formula  symmetry  method  me* [mₑ]
SnGeSi₄O₁₂  C2, #5  WC  0.49
ordered Mg₀.₇₅Cd₀.₂₅O  P3m1, #156  AM05  0.30